Calculated properties

Q: What does r2SCAN+rVV10 give for ScAl7O12 (R-3) (partner: Ni(111))?
A: The interfacial adhesion work W_adh with Ni(111) at the r²SCAN+rVV10 level is 1.53 J/m^2 and the adhesion-to-cohesion ratio for contact with nickel (111) at the r²SCAN-rVV10 level is 0.31.